Calculated properties

Compound & Space group & Case & Functional & Result \\
\hline
PF4Br & P4/nmm & - & LDA & volume per atom 15.0 Å³ per atom \\
monoclinic Sn2GeSiO8 & Pm & +0.75% biaxial strain in the (001) plane & rigid-ion Morse (force field) & strain energy 1.330 meV/atom; average in-plane stress (tensile positive) 2.728 GPa \\